DFT results

ZrSnSe4 in P2_1/m, No. 11, two-dimensional structure, layer number N = 1 by r²SCAN+rVV10 => conduction band minimum below the vacuum level 5.23 eV